Calculated properties

Compound; Functional; Remark; Result
dissociation of adsorbed CH3CH2I into adsorbed CH3CHI and H on Ru(0001); harmonic transition-state theory on r2SCAN+rVV10//rev-vdW-DF2; "the same calculation in rev-vdW-DF2 missed its lab check on barriers; only an estimate, as no saddle converged; further bonds break past the saddle"; "log10 of the rate constant of the forward reaction in s⁻¹ at 200 °C 0.0; log10 of the rate constant of the forward reaction in s⁻¹ at 300 °C 2.3; log10 of the rate constant of the forward reaction in s⁻¹ at 400 °C 3.9; log10 of the probability of reaction per surface impingement from the gas at 300 °C -0.2"
Al(N(CH3)2)3Cl* → Al(N(CH3)2)2Cl* + N(CH3)2* on the Al-terminated Al3Ta(110) surface; harmonic transition-state theory on r2SCAN+rVV10//rev-vdW-DF2; "the same calculation in rev-vdW-DF2 missed its lab check on barriers; the barrier may be too low, as DFT didn't follow the whole path"; "log10 of the rate constant of the forward reaction in s⁻¹ at 200 °C 10.0; log10 of the rate constant of the forward reaction in s⁻¹ at 300 °C 10.5; log10 of the rate constant of the forward reaction in s⁻¹ at 400 °C 10.9; lg(k_rev/s⁻¹) at 300 °C, site-normalised, unit coverages 0.5"
dissociation of adsorbed RhO(CH2CHCH2) into adsorbed Rh(CH2CHCH2) and O on Rh(211); harmonic transition-state theory on r2SCAN+rVV10//rev-vdW-DF2; "the same calculation in rev-vdW-DF2 missed its lab check on barriers; the slab's lower magnetic state isn't used"; "log10 of the rate constant of the forward reaction in s⁻¹ at 200 °C 7.0; log10 of the rate constant of the forward reaction in s⁻¹ at 300 °C 8.1; log10 of the rate constant of the forward reaction in s⁻¹ at 400 °C 8.9; lg(k_rev/s⁻¹) at 300 °C, site-normalised, unit coverages 7.2"
*Mo(C2H5) → *Mo + *C2H5 on Mo(110); harmonic transition-state theory on optB88-vdW//rev-vdW-DF2; the same calculation in rev-vdW-DF2 missed its lab check on barriers; "log10 of the rate constant of the forward reaction in s⁻¹ at 200 °C 11.4; log10 of the rate constant of the forward reaction in s⁻¹ at 300 °C 11.6; log10 of the rate constant of the forward reaction in s⁻¹ at 400 °C 11.7; lg(k_rev/s⁻¹) at 300 °C, site-normalised, unit coverages 9.1"